compound, case, method, remark, ¹⁷O quadrupolar coupling constant C_Q [MHz], Voronoi atomic spin population ρ [electrons]
m-hafnium oxide, "(C_O–La_Hf) defect complex, charge 0, spin 1/2, on the O site with 4 Hf at a mean 2.20 Å, about C1 symmetry, nucleus: O with 4 Hf at 2.12 to 2.35 Å, 2.6 Å from the atom with the most spin", r2SCAN on HSE06 geometries, -, -1.40, 0.029
theta-alumina, "(Mg_Al–Si_Al) defect complex, charge +1, spin 1/2, on the Al site with 4 O at a mean 1.77 Å and the Al site with 6 O at a mean 1.93 Å, about C1 symmetry, nucleus: O with 2 Al at 1.83 to 1.96 Å and 1 Mg at 2.12 Å, with the most spin", r2SCAN on HSE06 geometries, "HSE06, which gave the structure, may spread the hole too far", -9.33, 0.585